Y2PH3 [P-3m1]; r²SCANh; net magnetization: 0.00 μ_B/atom